Computed values

crystal & symmetry & method & index of refraction at 16° to the a-axis for a wavelength of 589 nm & RI at 589 nm (along b) & n(589 nm) at 11° from c \\
\hline
lithium silver plutonium sulfide LiAgPuS3 & P2_1/m & r2SCAN shifted to the HSE06 gap & 2.53 & 2.62 & 3.07 \\